{"compound": "Mo(110), with half a layer of O in threefold hollows (2×1)", "system": "In atom (in C2H6In; bonded to 2 C, and to 2 O of the surface) of the adsorbed product of the step InMe3 → InMe2* + Me*, coverage 0.89 per nm²", "method": "r2SCAN on r2SCAN+rVV10 geometries", "remark": "the product may have lower forms", "Bader effective charge of indium in the ground state [e]": 1.38, "q_Bader(In) with the core hole (hole charge included) [e]": 1.70, "number of electrons gained by the adsorbate on core-hole formation from Bader analysis, which overestimates the charge transfer": 0.49}
{"compound": "HfZrO4", "space_group": "#7", "system": "complex of Sc replacing Hf and Ga replacing Hf (ScHf–GaHf), polar orthorhombic phase, Hf and Zr in alternate (001) planes, charge -1, spin 1/2, about C1 symmetry, nucleus: O with 1 Ga at 2.00 Å, 1 Zr at 2.34 Å and 1 Sc at 2.41 Å, with the most spin", "method": "DFT-HSE06", "remark": "this charge is never the stable one", "¹⁷O hyperfine coupling (Axx + Ayy + Azz)/3 [MHz]": -49.2, "A_dip(¹⁷O) (A∥ = A_iso + 2A_dip) [MHz]": -124, "CQ(¹⁷O) [MHz]": -13.4, "asymmetry parameter η": 0.41, "spin density integrated over the atom's Voronoi cell [electrons]": 0.834, "s-projected spin magnetization within the atom's PAW sphere [electrons]": 0.012}